Calculated properties

* ISe$_{15}$V$_{16}$ (space group Cm, monoclinic): DFT (r2SCAN) G 44 GPa, tensile modulus 113 GPa
* dicalcium ruthenate (Ca$_{2}$RuO$_{4}$) (space group P2$_{1}$/c, monoclinic): DFT (r2SCAN) G 44 GPa, tensile modulus 120 GPa
* Bi$_{5}$Ga$_{2}$O$_{12}$ (space group C2/m, monoclinic): r²SCAN+rVV10 G 47 GPa, tensile modulus 128 GPa
* AlBiCd$_{2}$O$_{6}$ (space group R3, rhombohedral): DFT (r2SCAN) G 51 GPa, tensile modulus 138 GPa
* CaMg2F6 (space group P-31m): DFT (r2SCAN) G 40 GPa, tensile modulus 103 GPa
* SeTe$_{3}$ (space group C2/m, monoclinic): r²SCAN+rVV10 G 9 GPa, tensile modulus 25 GPa
* Dy$_{5}$Se$_{4}$ (space group R$\bar{3}$m, rhombohedral): r²SCAN+rVV10 G 36 GPa, tensile modulus 93 GPa
* Al$_{2}$Cu$_{3}$Ti (space group P$\bar{3}$m1, trigonal): DFT (r2SCAN) G 62 GPa, tensile modulus 161 GPa
* CoCu$_{16}$O$_{24}$Sr$_{7}$ (space group P1, triclinic): r²SCAN+U G 45 GPa, tensile modulus 116 GPa
* InIrO$_{4}$ (space group Cmmm, orthorhombic): DFT (r2SCAN) G 80 GPa, tensile modulus 214 GPa
* Bi$_{2}$In$_{2}$La$_{5}$ (space group Cmce, orthorhombic): DFT (r2SCAN) G 21 GPa, tensile modulus 54 GPa
* BaPbO3 (space group Imma): r²SCAN+rVV10 G 39 GPa, tensile modulus 106 GPa
* HoPd3S4 (space group Pm-3n): DFT (r2SCAN) G 28 GPa, tensile modulus 79 GPa
* C$_{16}$CrTa$_{8}$Zr$_{7}$ (space group P$\bar{1}$, triclinic): DFT (PBEsol) G 204 GPa, tensile modulus 494 GPa
* cubic Laves phase dysprosium dialuminide: DFT (r2SCAN) G 67 GPa, tensile modulus 161 GPa
* NaPtCu (space group Imma): r²SCAN+rVV10 G 52 GPa, tensile modulus 134 GPa
* Na2Cu3Ge4O12 (space group P-1): DFT (r2SCAN) G 37 GPa, tensile modulus 93 GPa
* AsCuGeTe (space group Pca2$_{1}$, orthorhombic): r²SCAN+rVV10 G 31 GPa, tensile modulus 81 GPa
* In$_{3}$S$_{2}$Se$_{2}$ (space group R$\bar{3}$m, rhombohedral): DFT (r2SCAN) G 8 GPa, tensile modulus 21 GPa
* AuCd$_{2}$ (space group Fm$\bar{3}$m, cubic): DFT (r2SCAN) G 6 GPa, tensile modulus 17 GPa
* FeLa$_{2}$O$_{6}$Zn (space group C2/m, monoclinic): DFT (r2SCAN) G 59 GPa, tensile modulus 158 GPa
* 2H beta-gallium selenide: r²SCAN+rVV10 G 20 GPa, tensile modulus 49 GPa
* Pt$_{6}$TaZn (space group P4/mmm, tetragonal): DFT (r2SCAN) G 102 GPa, tensile modulus 271 GPa
* CsKTe$_{2}$ (space group P$\bar{6}$2m, hexagonal): r²SCAN+rVV10 G 4 GPa, tensile modulus 12 GPa